DFT results

Q: What does r2SCAN meta-GGA give for the Si$_{\mathrm{Al}}$ defect (9-fold site) in La$_3$NiAl$_5$ (P31m) (1 out of 15)?
A: The substitution energy E$_{sub}$ is -0.7 eV.

Q: What does r2SCAN meta-GGA give for the Si$_{\mathrm{Al}}$ defect in Sc$_3$InAl$_2$N$_6$ (Pmmm) (1 out of 8)?
A: The substitution energy E$_{sub}$ is 2.3 eV.

Task: estimate the DFT-LDA result for the Ge$_{\mathrm{Al}}$ defect in MgInAlSe$_4$ (I$\bar{4}$) (1 out of 8) (remark: doubtful: it includes the strain energy of another functional's geometry).
Answer: substitution energy E$_{sub}$ 2.4 eV

Task: estimate the DFT (PBEsol) result for the Ga$_{\mathrm{Al}}$ defect (4-fold site) in La$_2$Pd$_4$ZnAl$_3$ (C222) (1 out of 9).
Answer: substitution energy E$_{sub}$ -0.1 eV

Task: estimate the r2SCAN meta-GGA result for the As$_{\mathrm{S}}$ defect (next to 3 Cu and 1 Ge) in Cu$_2$GeS$_3$ (Imm2) (1 out of 15).
Answer: substitution energy E$_{sub}$ 1.4 eV

Task: estimate the PET-OMat-S (machine-learned potential) result for the Au$_{\mathrm{Hg}}$ defect in ordered Hg$_{0.25}$Zn$_{0.75}$O (Pmn2$_1$) (1 out of 4).
Answer: substitution energy E$_{sub}$ 1.7 eV

Task: estimate the r²SCAN+SOC result for Ag substituting for Cu in MgCu2GeTe4 (I-42m) (1 in 10) (remark: doubtful: it includes the strain energy of another functional's geometry).
Answer: substitution energy E$_{sub}$ 0.1 eV

Q: What does HSE06 hybrid DFT give for the Be$_{\mathrm{Si}}$ defect in Ti$_3$C$_2$Si (P6$_3$/mmc) (1 out of 8)?
A: The substitution energy E$_{sub}$ is 1.3 eV.

Q: What does OFR2 give for the Ta$_{\mathrm{Ti}}$ defect in ordered Hf$_{0.6}$Ti$_{0.4}$C (C2/m) (1 out of 6) (remark: doubtful: it includes the strain energy of another functional's geometry)?
A: The substitution energy E$_{sub}$ is 0.0 eV.

Q: What does PET-OMat-S (machine-learned potential) give for the Ta$_{\mathrm{Mo}}$ defect (site 2 of 2) in K$_2$Mo$_3$As$_3$ (P$\bar{6}$m2) (1 out of 12)?
A: The substitution energy E$_{sub}$ is 0.1 eV.

Q: What does HSE06 hybrid DFT give for the Ge$_{\mathrm{Si}}$ defect in Sc$_3$SiTe$_2$ (C2/m) (1 out of 6)?
A: The substitution energy E$_{sub}$ is -0.3 eV.

Task: estimate the r²SCAN+rVV10 result for the Al$_{\mathrm{Ga}}$ defect (site 1 of 2) in ordered In$_{0.5}$Ga$_{0.5}$Se (R3m) (1 out of 8) (remark: doubtful: it includes the strain energy of another functional's geometry).
Answer: substitution energy E$_{sub}$ -0.4 eV